Calculated properties

The neutral lanthanum vacancy (15-fold site) in La$_{3}$GaO (C2/m, No. 12) (30-atom cell) was studied in DFT (r2SCAN), where its greatest distance moved by any host atom equals 0.299 Å.

Sc4IrCu2In (C2/m) was studied in optB88-vdW, where its average DOS within approximately ±0.4 eV of the Fermi level equals 0.662 states/eV per atom.

A thin film exposing the (010) face of CuGeSiP$_{3}$ (about 8 Å thick (on the ordered crystal's own axes)) was studied in DFT (r2SCAN), where its electron affinity equals 5.20 eV.

Within DFT (PBEsol), ScCr$_{2}$Te$_{4}$(010) (C2/m, No. 12) (9.9 Å film) is found to have an average DOS within approximately ±0.2 eV of the Fermi level of 0.471 states/eV per atom, a spin polarisation of the electronic states near the Fermi level of 61.13 % and a maximum local spin moment of 3.418 μB.

Within DFT (r2SCAN), the neutral germanium vacancy in Sc$_{2}$V$_{2}$Ge$_{2}$N (I4/mmm, No. 139) (35-atom cell) is found to have an average DOS within approximately ±0.4 eV of the Fermi level of 0.618 states/eV per atom.

Within PET-OMat-S (machine-learned potential), V$_{5}$Se$_{2}$S$_{2}$ (C2/m, No. 12) is found to have a softest optical mode frequency at q = 0 (negative if unstable) of 121.1 cm^-1.

Within MACE-MPA-0 (machine-learned potential), IrSbTe (Pca2$_{1}$, No. 29) is found to have a volume of 22.6 Å³ per atom.

Ag3Cu (P63/mmc) was studied in PET-OMAD-S (machine-learned potential), where its volume equals 15.4 Å³ per atom.

Within r²SCAN+SOC, the (110) surface of Sc2SbTe (P4/mmm) (14.5 Å film) is found to have a theoretical energy band gap of 0.00 eV.

Lu$_{2}$Si$_{2}$O$_{7}$ (P2$_{1}$/c, No. 14) was studied in SevenNet-l3i5 (machine-learned potential), where its E$_{f}$ equals -3.27 eV/atom.

Within hybrid DFT (HSE06), BaPtSi$_{3}$(100) (I4mm, No. 107) (11.0 Å film) is found to have a theoretical energy band gap of 0.00 eV. As measured, bulk BaPtSi3 (BaNiSn3 type, I4mm) has a band gap of 0 eV (a metal, no gap).

ordered Hf$_{2.5}$Ti$_{1.5}$Mo$_{3}$ (Pm, No. 6) was studied in DFT (r2SCAN), where its volume equals 17.8 Å³ per atom.

Within DFT (PBEsol), chromium substituting for tantalum in TaSi$_{2}$ (P3$_{1}$12, No. 151) (1 in 9) is found to have an average DOS within approximately ±0.4 eV of the Fermi level of 0.323 states/eV per atom.

The (010) surface of Cd3ZnS3Te (Cm) (8.3 Å film) was studied in DFT (r2SCAN), where its electron affinity equals 3.85 eV.

ordered Sr$_{0.8}$Ca$_{0.2}$S(100) (I4/mmm, No. 139) (4.2 Å film) was studied in HISS, where its theoretical energy band gap equals 3.94 eV.

Within DFT-LDA, a 2D slab of ordered SnS$_{1.5}$Se$_{0.5}$ (Cm, No. 8) (2 layers) (remark: doubtful) is found to have an electron effective mass m* of 0.36 m0.